## Im-3m Nb (100) grown on Fm-3m PbS (100)
r2SCAN+rVV10 results
shortest distance across the interface: 2.43 Å
interfacial dipole energy: -0.45 eV

## VPd2 on Si(110)
r2SCAN meta-GGA results
interface energy E_int: -0.82 J/m^2

## SrSi contact to Si (110), with Ir segregated at the interface
r2SCAN with HSE06 band edges results
remark: this method failed its lab check
n-type barrier height: 0.66 eV
p-type barrier height: 0.45 eV

## Cl_i at the In0.25Ga0.75As/GaAs(001) heterointerface, 1.56×10¹⁴ cm⁻²
HSE06 hybrid DFT results
ΔE (interstitial in GaAs interior minus main interface site): 0.41 eV
energy change on moving from the main interface site to an interstitial site in the interface: 0.00 eV
ΔE (interstitial in In0.25Ga0.75As interior minus main interface site): -0.06 eV

## In0.3125Ga0.6875As0.75P0.25/In0.625Ga0.375P on GaAs(001)
HSE06 + SOC results
conduction band offset ΔE_c (positive if lower in In0.3125Ga0.6875As0.75P0.25): 0.176 eV
valence band offset ΔE_v (positive if lower in In0.625Ga0.375P): 0.408 eV
computed E_g(In0.3125Ga0.6875As0.75P0.25): 1.161 eV
computed E_g(In0.625Ga0.375P): 1.745 eV

## film of a-Si0.7Nb0.3O1.84N0.2 on 4H-SiC
r2SCAN meta-GGA results
remark: a learned potential made the glass
density of the insulating layer: 2.828 g/cc
optical dielectric constant of the insulator: 2.836

## P-4m2 InGaAs2(112) [zincblende (110)] on P-4m2 AlInAs2(112) [zincblende (110)], fit 2
HSE06 hybrid DFT results
remark: not checked against measurements
valence band offset ΔE_v (positive if lower in AlInAs2): 0.25 eV
conduction band offset ΔE_c (positive if lower in AlInAs2): -0.58 eV

## Er5Ga3 on AlN(0001)
r2SCAN meta-GGA results
interface energy E_int: 1.28 J/m^2

## Mo (110) deposited on ZrSiO4 (101) (zircon structure)
r2SCAN+rVV10 results
remark: this method failed a lab check: a work of adhesion's change between two substrates
interfacial cleavage energy: 1.74 J/m^2
work of adhesion W_ad (at most 2γ_metal): 1.74 J/m^2
contact angle θ: 119 °

## Im-3m W (110) grown on P63/mmc Zr2N2S (0001)
r2SCAN+rVV10 results
remark: this method failed a lab check: work of separation
work of separation (WoS): 3.20 J/m^2

## Pnna SnWO4 (010) with a P63/mmc Ti3Al (0001) overlayer
r2SCAN+rVV10 with HSE06 band edges results
remark: this method failed a lab check: a barrier's change between two metals on one substrate
n-type barrier height: -0.01 eV
p-type barrier height: 1.79 eV

## monolayer InSe on Ir(100)
r2SCAN+rVV10 with HSE06 band edges results
remark: this method failed a lab check: a barrier's change between two contacts, against spectra
n-type barrier height: 0.755 eV
p-type barrier height: 1.657 eV

## KTaO3/LaScO3 interface (substrate: YLuO3(001))
a dielectric-dependent hybrid + SOC results
valence band offset ΔE_v (positive if lower in LaScO3): 0.085 eV
computed E_g(KTaO3): 3.610 eV
computed E_g(LaScO3): 6.153 eV

## Pb in place of Ge or Si at the interface of Ge on Si(001), 0.84×10¹⁴ per cm²
r2SCAN meta-GGA results
segregation energy relative to bulk silicon: -0.05 eV
segregation energy relative to bulk germanium: -0.01 eV
band offset shift (Ge − Si): -0.01 eV

## largely disordered LuNi/a-ZrO2, with 2 interfacial O atoms per nm²
r2SCAN with HSE06 band edges results
remark: a learned potential made the glass; doubtful
p-type barrier height: 4.373 eV

## I4/mcm TiSb2 (101) grown on Fm-3m TbN (100)
r2SCAN+rVV10 results
remark: this method failed a lab check: work of separation
work of separation (WoS): 1.29 J/m^2